Simulation summary

## AgZnSb (C2/m, no. 12)
DFT-r2SCAN results
4d-projected local density of states at the Fermi level per eV per silver atom: 0.020
3d-projected local density of states at the Fermi level per eV per zinc atom: 0.004
5s-projected local density of states at the Fermi level per eV per antimony atom: 0.009
5p-projected local density of states at the Fermi level per eV per antimony atom: 0.20